DFT results

hybrid DFT (HSE06) run on post-perovskite magnesium metagermanate, substitutional carbon impurity at the oxygen site (4-fold site), 1 in every 30 substituted finished: substitutional energy = 8.50 eV
hybrid DFT (HSE06) run on RuAl2 (space group Fddd), Zn substituting for Ru, 1 in 8 (remark: doubtful: it includes the strain energy of another functional's geometry) finished: substitutional energy = 4.45 eV
DFT (r2SCAN) run on hexagonal MoNbCN (space group P-6m2), substitutional titanium impurity at the molybdenum site, 1 in every 8 substituted finished: substitutional energy = -1.70 eV
DFT-PBEsol run on Cd4Zn4S5Te3 (space group P3m1), Br substituting for S (site 5 of 5), 1 in 15 finished: substitutional energy = 0.68 eV
SevenNet-l3i5 (machine-learned potential) run on monoclinic InBa2SbSe5 (space group P2_1), substitutional bromine impurity at the selenium site (next to 1 In and 2 Sb), 1 in every 20 substituted finished: substitutional energy = -0.67 eV
r²SCAN-L run on SrAuBi (space group P63/mmc), Se substituting for Bi, 1 in 8 (remark: doubtful: it includes the strain energy of another functional's geometry) finished: substitutional energy = -0.43 eV
DFT (r2SCAN) run on Y4Pd2Ag (space group R-3m), Cd substituting for Pd, 1 in 8 finished: substitutional energy = 1.17 eV
r²SCAN+rVV10 run on orthorhombic magnesium sesquicarbide (space group Pnnm), substitutional lead impurity at the magnesium site, 1 in every 16 substituted finished: substitutional energy = 3.58 eV
DFT (r2SCAN) run on tetragonal silver zinc tin sulfide (space group I-42m), substitutional niobium impurity at the silver site, 1 in every 10 substituted (remark: doubtful) finished: substitutional energy = 0.52 eV
DFT (r2SCAN) run on PdSe (space group P42/m), Zr substituting for Pd (site 2 of 3), 1 in 16 finished: substitutional energy = -2.08 eV
DFT (r2SCAN) run on InAl2NAs2 (space group Cm), O substituting for N, 1 in 6 finished: substitutional energy = -2.78 eV
SevenNet-l3i5 (machine-learned potential) run on tetragonal Zn3WZr4 (space group P4/mmm), substitutional nickel impurity at the zinc site (next to 1 W, 5 Zn and 8 Zr), 1 in every 12 substituted (remark: doubtful: it relaxed to a cell whose proportions differ from the given one's by over 8%) finished: substitutional energy = 0.02 eV
r²SCAN+D3(BJ)-ATM run on triclinic VMg2I6 (space group P-1), substitutional sulfur impurity at the iodine site (next to 3 Mg), 1 in every 24 substituted finished: substitutional energy = 1.09 eV
PET-OMat-S (machine-learned potential) run on Zr6FeBi2 (space group P31m), Sb substituting for Bi, 1 in 6 finished: substitutional energy = -0.95 eV
hybrid DFT (HSE06) run on RhCuAl2 (space group Fm-3m), Si substituting for Al, 1 in 16 finished: substitutional energy = 0.75 eV
DFT-PBEsol run on hexagonal Pt3Sc3Mg2 (space group P6_3/mcm), substitutional iridium impurity at the platinum site, 1 in every 12 substituted finished: substitutional energy = 0.77 eV
SevenNet-l3i5 (machine-learned potential) run on Zr3TiN4 (space group P-1), C substituting for N (next to 1 Ti and 5 Zr), 1 in 16 finished: substitutional energy = 1.55 eV
hybrid DFT (HSE06) run on tetragonal Zn2Ca2Sr (space group P4/mbm), substitutional cadmium impurity at the zinc site, 1 in every 12 substituted finished: substitutional energy = -0.22 eV
r²SCAN+rVV10 run on trigonal PtHfS2Se2 (space group P-3m1), substitutional antimony impurity at the selenium site, 1 in every 8 substituted finished: substitutional energy = 1.04 eV
DFT-PBEsol run on D019 Co3Mo, substitutional arsenic impurity at the molybdenum site, 1 in every 6 substituted finished: substitutional energy = 0.52 eV
DFT-PBEsol run on chalcopyrite copper aluminum disulfide, substitutional selenium impurity at the copper site, 1 in every 8 substituted finished: substitutional energy = 2.56 eV
hybrid DFT (HSE06) run on orthorhombic Sn5Ba3 (space group Cmcm), substitutional calcium impurity at the barium site (10-fold site), 1 in every 12 substituted (remark: doubtful: it includes the strain energy of another functional's geometry) finished: substitutional energy = 0.76 eV
vdW-DF2 run on tetragonal CuAgYLa (space group P4mm), substitutional cadmium impurity at the copper site, 1 in every 8 substituted (remark: doubtful: it includes the strain energy of another functional's geometry) finished: substitutional energy = 0.16 eV
optB88-vdW run on tetradymite-type Bi2Te2Se (space group R-3m), I substituting for Se, 1 in 7 (remark: doubtful: it includes the strain energy of another functional's geometry) finished: substitutional energy = 0.13 eV